Computed values

C54-TiSi2(001)/O (6.8 nm⁻²)/C54-TiSi2(001) junction, bottom layer first, close-packed atomic rows parallel, lattice parameters ordered a < b < c / DFT-PBEsol (remark: the same calculation in r2SCAN missed its lab check; an idealized interface; the parted faces rebuild; a lower structure may exist) / work of separation for the easiest cleavage plane 1.86 J m⁻²
the hcp Ru(10-10) / 15.6 O atoms per nm² / hcp Ru(10-10) junction, listed from the bottom up, close-packed rows parallel / DFT (r2SCAN) (remark: this method missed its lab check; an idealized interface; it has moments that may be an artifact) / work of separation for the easiest cleavage plane 1.81 J m⁻²
the Σ25 (430)[001] symmetric tilt grain boundary in CsCl-type RhAl / DFT-PBEsol (remark: not checked against measurements; may depend on the cell's size) / separation energy 3.04 J m⁻²
the C40 NbSi2(0001) / 3.3 O atoms per nm² / C40 NbSi2(0001) junction, listed from the bottom up, close-packed rows parallel / RPBE (remark: the same calculation in r2SCAN missed its lab check; an idealized interface; the parted faces rebuild; a lower structure may exist) / work of separation for the easiest cleavage plane 2.45 J m⁻²
Σ43 (335)[1-10] symmetric tilt grain boundary in rock-salt HfN / DFT-PBEsol (remark: not checked against measurements) / separation energy 3.03 J m⁻²
Σ5 (210)[001] symmetric tilt grain boundary in CsCl-type NiAl / RPBE (remark: not checked against measurements) / separation energy 2.67 J m⁻²
Σ5 (310)[001] symmetric tilt grain boundary in C11b WSi2 / RPBE (remark: not checked against measurements) / separation energy 3.36 J m⁻²
the fcc Rh(111) / 7.1 N atoms per nm² / fcc Rh(111) junction, listed from the bottom up, close-packed rows parallel, the two leads twinned / DFT (r2SCAN) (remark: this method missed its lab check; an idealized interface; it has moments that may be an artifact) / work of separation for the easiest cleavage plane 2.48 J m⁻²
Σ3 (112)[1-10] symmetric tilt grain boundary in bcc Nb / DFT (r2SCAN) (remark: not checked against measurements) / separation energy 4.81 J m⁻²
Σ21[-111](541) symmetrical tilt grain boundary in face-centered cubic aluminum / RPBE (remark: not checked against measurements; the work of separation may be too high) / separation energy 1.38 J m⁻²
the Σ13 (320)[001] symmetric tilt grain boundary in β-Sn / RPBE (remark: not checked against measurements; may depend on the cell's size) / separation energy 0.48 J m⁻²
B20-CoSi(001)/N (7.8 nm⁻²)/B20-CoSi(001) structure, from bottom to top, no twist between close-packed directions / RPBE (remark: the same calculation in r2SCAN missed its lab check; an idealized interface; the parted faces rebuild; a lower structure may exist) / work of separation for the easiest cleavage plane 1.78 J m⁻²